We ran r2SCAN+U on NaV2F5 (Imm2) and found that its magnetic moment is 0.75 μB per atom. We ran DFT-r2SCAN on tetragonal Li6TbCd (P4/nmm) (remark: 4f moments left out; the magnetic order is undecided) and found that its largest site-resolved magnetic moment is 0.27 μB, its saturation magnetic polarisation J_s is 0.04 T, its abs((N_↑ − N_↓)/(N_↑ + N_↓)) at E_F is 5 % and its E(lowest non-FM order) − E(FM) is -3 meV per magnetic atom. When SrCu3Sn4O12 (Im-3) is calculated with DFT-r2SCAN, the enthalpy of formation is -1.67 eV/atom. When triclinic Ba4Mo9S22 (P-1) is calculated with DFT-r2SCAN, the ρ is 4.53 g/cm3, the formation energy ΔE_cp relative to the most competing phases is 48 meV per atom and the atomisation energy per atom is 4.80 eV/atom.